Formula & Symmetry & System & Method & Remark & Result \\
\hline
AlRhO₃ & No. 194 & hole transport & r2SCAN with spin–orbit coupling & The holes are so heavy that they may hop rather than move in bands, which the calculation assumes & Seebeck coefficient at 600 K and a carrier concentration of 1e+18 cm⁻³ 887 μV K⁻¹; Seebeck coefficient at 600 K and a carrier concentration of 1e+19 cm⁻³ 689 μV K⁻¹; Seebeck coefficient at 600 K and a carrier concentration of 1e+20 cm⁻³ 490 μV K⁻¹; Seebeck coefficient at 600 K and a carrier concentration of 1e+21 cm⁻³ 292 μV K⁻¹ \\
Ba3Sn2O7 & I4/mmm & - & r2SCAN & - & one-dimensional rms displacement of Ba atoms at 298 K 0.077 angstrom; one-dimensional rms displacement of Sn atoms at 298 K 0.054 angstrom; one-dimensional rms displacement of O atoms at 298 K 0.092 angstrom \\
rhombohedral MoS₂ & - & hole transport & r2SCAN with spin–orbit coupling & The undoped crystal's own electrons and holes change the coefficient by 10 μV/K or more up to 10¹⁸ per cm³ at 900 K, and the second set's often at heavier doping and lower temperature too. Those values hang on the gap, and on giving electrons and holes the same relaxation time. r2SCAN usually makes a gap too narrow. HSE06 gives these bands a gap of 1.41 eV & highest power factor normalised by the relaxation time at 300 K 3.6 ×10¹⁰ W/(m K² s); highest power factor normalised by the relaxation time at 600 K 10 ×10¹⁰ W/(m K² s); highest power factor normalised by the relaxation time at 900 K 19 ×10¹⁰ W/(m K² s) \\
Sr₃Ta₆Si₄O₂₆ & No. 189 & hole transport & r2SCAN with spin–orbit coupling & The holes are so heavy that they may hop rather than move in bands, which the calculation assumes & Seebeck coefficient at 900 K and a carrier concentration of 1e+18 cm⁻³ 838 μV K⁻¹; Seebeck coefficient at 900 K and a carrier concentration of 1e+19 cm⁻³ 639 μV K⁻¹; Seebeck coefficient at 900 K and a carrier concentration of 1e+20 cm⁻³ 441 μV K⁻¹; Seebeck coefficient at 900 K and a carrier concentration of 1e+21 cm⁻³ 242 μV K⁻¹ \\
Sc₆MoO₁₂ & No. 148 & - & r2SCAN & - & thermal expansion coefficient along the a axis at 300 K 7.3 10⁻⁶/K; thermal expansion coefficient along the b axis at 300 K 7.3 10⁻⁶/K; c-axis CTE at 300 K 8.7 10⁻⁶/K \\
Cs4CdNi3F12 & R-3m & - & r2SCAN+U and HSE06 & - & vibrational frequency with the highest IR intensity 392 cm⁻¹; IR intensity of the most intense mode 1342 km/mol; total integrated IR intensity 3715 km/mol; max. polar LO freq. 464 cm⁻¹ \\
scheelite-type KTcO₄ & - & - & r2SCAN & - & one-dimensional rms displacement of K atoms at 298 K 0.145 angstrom; one-dimensional rms displacement of Tc atoms at 298 K 0.124 angstrom; one-dimensional rms displacement of O atoms at 298 K 0.159 angstrom \\
NASICON-type AgSn₂(PO₄)₃ & - & hole transport & r2SCAN with spin–orbit coupling & The holes are so heavy that they may hop rather than move in bands, which the calculation assumes & highest power factor normalised by the relaxation time at 300 K 4.2 ×10¹⁰ W/(m K² s); highest power factor normalised by the relaxation time at 600 K 4.0 ×10¹⁰ W/(m K² s); highest power factor normalised by the relaxation time at 900 K 3.3 ×10¹⁰ W/(m K² s) \\
stillwellite-type BaBAsO₅ & - & - & r2SCAN & - & pressure coefficient dω/dp of the highest optical phonon 5.7 cm-1/GPa; Grüneisen parameter γi of the highest-wavenumber mode 0.42; lowest mode Grüneisen parameter γi, excluding modes below 50 cm-1 -5.7; bulk modulus 83 GPa \\
Ca₄(CN₂)N₂ & No. 62 & - & r2SCAN & - & average Ca vibrational frequency ωav 217 cm⁻¹; average C vibrational frequency ωav 836 cm⁻¹; average N vibrational frequency ωav 449 cm⁻¹ \\
Mg₂NiCr₃S₈ & No. 166 & absolute temperature 600 K & r2SCAN & - & frequency ω at which the normalized cumulative κL reaches 50% 61 cm⁻¹; frequency ω at which the normalized cumulative κL reaches 90% 178 cm⁻¹ \\
ordered ZnSe₀.₇₅S₀.₂₅ & No. 215 & hole transport & HSE06 with spin–orbit coupling & - & Seebeck coefficient at 300 K and a carrier concentration of 1e+18 cm⁻³ 502 μV K⁻¹; Seebeck coefficient at 300 K and a carrier concentration of 1e+19 cm⁻³ 307 μV K⁻¹; Seebeck coefficient at 300 K and a carrier concentration of 1e+20 cm⁻³ 135 μV K⁻¹; Seebeck coefficient at 300 K and a carrier concentration of 1e+21 cm⁻³ 47 μV K⁻¹ \\